According to DFT (r2SCAN), the (11-20) surface of W4C3 in R-3m (4.5 Å film) has a γ_surf of 2.58 J m-2.
According to PET-OMAD-S (machine-learned potential), a (100)-oriented surface of AgBiSn₂ in P2₁/m, No. 11 (7.9 Å thick film) has a γ_surf of 0.39 J m-2.
At the DFT (r2SCAN) level, a (100)-oriented surface of ordered Mg₀.₆Zn₀.₄ in Immm, No. 71 (4.4 Å thick film) shows a γ_surf of 0.86 J m-2.
At the DFT-PBEsol level, the (010) surface of Cs2Cd2SPo2 in C2/m (7.1 Å film) shows a γ_surf of 0.29 J m-2.